Computed values

We ran HSE06 on Pb substituting for Sc in a sheet of ScPS4 (1 in 6) and found that its electron affinity is 6.2 eV.
When the (11-20) surface plane of Cl6MnRbV [P312, No. 149] (6.3 Å thick) is calculated with HSE06, the electron affinity is 4.5 eV.
When a two-dimensional structure of AsSSi [P-1, No. 2] (2-layer slab) is calculated with HSE03, the electron affinity is 3.7 eV.
We ran r²SCAN on the (010) surface of BaSn5Te6 [C2/m] (20.4 Å film) and found that its electron affinity is 4.4 eV.
When a two-dimensional structure of Bi2O4Sr [R-3m, No. 166] (1-layer-thick film) is calculated with rVV10, the electron affinity is 1.9 eV.
We ran r²SCAN on the (110) surface plane of C2Ge2Si3Sn [Fmm2, No. 42] (9.8 Å thick) and found that its electron affinity is 4.5 eV.
We ran r²SCAN on the (100) surface plane of vanadium(III) oxyfluoride [Pnma, No. 62] (10.5 Å thick) and found that its electron affinity is 4.0 eV.
When the (100) surface plane of AgGeInO4 [I-4, No. 82] (13.5 Å thick) is calculated with LDA, the electron affinity is 6.5 eV.